DFT results

monoclinic Nb$_4$Pt (C2/m) was studied in DFT-r2SCAN, where its interband contribution to ε$_2$ at 0.5 eV equals 108, its interband contribution to ε$_2$ at 0.75 eV equals 93, its interband contribution to ε$_2$ at 1 eV equals 71, its interband contribution to ε$_2$ at 1.25 eV equals 52, its interband contribution to ε$_2$ at 1.5 eV equals 43 and its interband contribution to ε$_2$ at 2 eV equals 31.
monoclinic Cs$_2$PaRbSe$_4$ (P2/m) was studied in r2SCAN+rVV10, where its electron effective mass m$_n$* (density of states) equals 13 m₀, its N$_C$ (300 K) equals 1.2e+21 cm^-3, its energy distance from the lowest conduction band to the next equals 0.00 eV, its hole effective mass equals 1.1 m₀, its m*$_{DOS}$,h equals 1.1 m₀ and its effective density of states at the valence band edge at 300 K equals 2.8e+19 cm^-3.